Within OFR2, GaMn₄Ge₃ (R3) is found to have a mean density of states in a window of roughly ±0.2 eV centred on EF of 0.475 states/eV per atom, a spin polarization P close to the Fermi level of -51.45 % and a maximum local spin moment of 2.544 μB.
NiFe₃Si₄ (R3) (under an applied pressure of 2.5 GPa) was studied in GAM, where its mean density of states in a window of roughly ±0.2 eV centred on EF equals 0.542 states/eV per atom, its spin polarization P close to the Fermi level equals -65.26 % and its maximum local spin moment equals 0.820 μB.
Cr₂Zr₃C₂N₃ (R3m) was studied in DFT (PBEsol), where its mean density of states in a window of roughly ±0.2 eV centred on EF equals 0.430 states/eV per atom, its spin polarization P close to the Fermi level equals 27.06 % and its maximum local spin moment equals 2.236 μB.
TiVGe4 (F222) (+1.6% biaxial strain in the (001) plane) was studied in DFT (r2SCAN), where its mean density of states in a window of roughly ±0.2 eV centred on EF equals 0.445 states/eV per atom, its strain energy per atom equals 5.225 meV atom⁻¹ and its direction-averaged in-plane stress σip (positive for tension) equals 3.495 GPa.
Cr₂Y₂C₃ (C2/m) (-1% (001) biaxial strain) was studied in MS-B86bl, where its mean density of states in a window of roughly ±0.2 eV centred on EF equals 0.594 states/eV per atom, its strain energy per atom equals 2.182 meV atom⁻¹ and its direction-averaged in-plane stress σip (positive for tension) equals -2.644 GPa.
Within hybrid DFT (HSE06), L21 AlCu₂Ti is found to have a mean density of states in a window of roughly ±0.2 eV centred on EF of 0.335 states/eV per atom, an average Fermi velocity of 6.413 10⁵ m/s, a G_Hill of 65.62 GPa, a Hill Young's modulus EH of 170.4 GPa, a C11 of 182.2 GPa and a C12 of 120.2 GPa.
copper(II) sulfide (P6₃mc) was studied in TM, where its mean density of states in a window of roughly ±0.2 eV centred on EF equals 0.737 states/eV per atom and its average Fermi velocity equals 4.528 10⁵ m/s.
Ir₃Ca₂As₄ (P4mm) (-0.75% strain applied along the [001] axis) was studied in MS2 (remark: doubtful), where its mean density of states in a window of roughly ±0.2 eV centred on EF equals 0.384 states/eV per atom.
Within hybrid DFT (HSE06), hafnium digermanide (P6/mmm) is found to have a mean density of states in a window of roughly ±0.2 eV centred on EF of 0.424 states/eV per atom and an average Fermi velocity of 8.736 10⁵ m/s.
Sn₂TaSc₃ (P-3m1) was studied in DFT (PBEsol), where its mean density of states in a window of roughly ±0.2 eV centred on EF equals 0.961 states/eV per atom, its G_Hill equals 42.46 GPa, its Hill Young's modulus EH equals 111.2 GPa, its C11 equals 163.5 GPa, its C12 equals 85.08 GPa and its C13 equals 57.85 GPa.
Within DFT (PBEsol), Sn2Cd3S2Se3 (R3m) (on the lattice of Sn2Ge3S2Se3) (remark: doubtful: it relaxed to a cell whose proportions differ from the given one's by over 8%) is found to have a mean density of states in a window of roughly ±0.2 eV centred on EF of 0.089 states/eV per atom.
Al₃Cu₂ (P-3m1) (-0.8% (10-10) biaxial strain) was studied in DFT (r2SCAN), where its mean density of states in a window of roughly ±0.2 eV centred on EF equals 0.212 states/eV per atom, its strain energy per atom equals 1.416 meV atom⁻¹ and its direction-averaged in-plane stress σip (positive for tension) equals -1.909 GPa.
Within MS-PBEl, 2H-TaSe2 (P63/mmc) (+2.4% uniaxial strain along [1-100], other dimensions held) is found to have a mean density of states in a window of roughly ±0.2 eV centred on EF of 0.796 states/eV per atom.
Within DFT (PBEsol), MoK₂F₆ (P-3m1) is found to have a mean density of states in a window of roughly ±0.2 eV centred on EF of 0.836 states/eV per atom, a spin polarization P close to the Fermi level of 100 % and a maximum local spin moment of 1.667 μB.
Within AM05, Fe3Pt2Ni (C2/m) (at 9 GPa) is found to have a mean density of states in a window of roughly ±0.2 eV centred on EF of 0.736 states/eV per atom, a spin polarization P close to the Fermi level of -43.46 % and a maximum local spin moment of 2.706 μB.
Ag₄Pd₂Ti (C2/m) was studied in DFT (r2SCAN), where its mean density of states in a window of roughly ±0.2 eV centred on EF equals 0.446 states/eV per atom.
Cr₃Ge (Fm-3m) was studied in DFT (r2SCAN), where its mean density of states in a window of roughly ±0.2 eV centred on EF equals 0.627 states/eV per atom, its average Fermi velocity equals 2.397 10⁵ m/s, its spin polarization P close to the Fermi level equals -97.56 %, its maximum local spin moment equals 2.851 μB and its element-resolved orbital moment for the most magnetic element equals -0.003 μB.
NiNb₅ (Cmmm) was studied in WC, where its mean density of states in a window of roughly ±0.2 eV centred on EF equals 1.015 states/eV per atom.
Within DFT (PBEsol), ordered Mo₂In₀.₅Al₀.₅C (P-6m2) is found to have a mean density of states in a window of roughly ±0.2 eV centred on EF of 0.559 states/eV per atom.
Cu3SbTe4 (C2/m) was studied in DFT (r2SCAN), where its mean density of states in a window of roughly ±0.2 eV centred on EF equals 0.393 states/eV per atom.
PtNiCu2Al6 (P3m1) was studied in vdW-DF-cx, where its mean density of states in a window of roughly ±0.2 eV centred on EF equals 0.185 states/eV per atom.
AlCo₃Ti₂ (R-3m) was studied in DFT (PBEsol), where its mean density of states in a window of roughly ±0.2 eV centred on EF equals 0.916 states/eV per atom, its G_Hill equals 101.0 GPa, its Hill Young's modulus EH equals 258.6 GPa, its C11 equals 361.5 GPa, its C12 equals 108.7 GPa and its C13 equals 121.2 GPa.
CoPtFe₅Mn (Amm2) was studied in TASK, where its mean density of states in a window of roughly ±0.2 eV centred on EF equals 0.481 states/eV per atom, its spin polarization P close to the Fermi level equals -49.88 % and its maximum local spin moment equals 3.589 μB.
Within OFR2, LaBiO2 (R-3m) is found to have a mean density of states in a window of roughly ±0.2 eV centred on EF of 0.152 states/eV per atom and an average Fermi velocity of 10.43 10⁵ m/s.
Within OFR2, L12 GaFe₃ (+2% strain along the [110] axis, no transverse cell relaxation) is found to have a mean density of states in a window of roughly ±0.2 eV centred on EF of 0.433 states/eV per atom, an average Fermi velocity of 3.009 10⁵ m/s, a spin polarization P close to the Fermi level of -44.47 %, a maximum local spin moment of 2.419 μB, a strain energy per atom of 3.782 meV atom⁻¹ and a uniaxial stress σ (positive in tension) of 6.205 GPa. When unstrained GaFe3 (Fm-3m) is measured, the ordered moment is 2.18 μB (for Fe, 298 K, site D).
Within DFT (PBEsol), BiCuSr (P-6m2) is found to have a mean density of states in a window of roughly ±0.2 eV centred on EF of 0.281 states/eV per atom, an average Fermi velocity of 3.883 10⁵ m/s, a G_Hill of 27.59 GPa, a Hill Young's modulus EH of 69.34 GPa, a C11 of 107.5 GPa and a C12 of 46.21 GPa.
CoMn₃ (Immm) was studied in DFT (r2SCAN), where its mean density of states in a window of roughly ±0.2 eV centred on EF equals 0.688 states/eV per atom, its average Fermi velocity equals 3.257 10⁵ m/s, its spin polarization P close to the Fermi level equals -34.15 % and its maximum local spin moment equals 3.710 μB.
Within DFT (r2SCAN), Ti (P6/mmm) (+3.6% shear strain between [11-20] and [1-100]) is found to have a mean density of states in a window of roughly ±0.2 eV centred on EF of 0.852 states/eV per atom, an average Fermi velocity of 2.193 10⁵ m/s, a strain energy per atom of 4.454 meV atom⁻¹ and a tangential stress of 2.285 GPa.
AlRu₆ (R-3) was studied in DFT (r2SCAN), where its mean density of states in a window of roughly ±0.2 eV centred on EF equals 1.151 states/eV per atom.
Within DFT-LDA, NiCuAsO (P4/nmm) (on the lattice of PdCuAsO) (remark: doubtful) is found to have a mean density of states in a window of roughly ±0.2 eV centred on EF of 0.566 states/eV per atom.
Within vdW-DF-cx, AlAuSr₂ (R3m) is found to have a mean density of states in a window of roughly ±0.2 eV centred on EF of 0.786 states/eV per atom and an average Fermi velocity of 3.635 10⁵ m/s.
Within DFT (r2SCAN), PbCd4Te5 (I4/mmm) (remark: doubtful) is found to have a mean density of states in a window of roughly ±0.2 eV centred on EF of 0.327 states/eV per atom.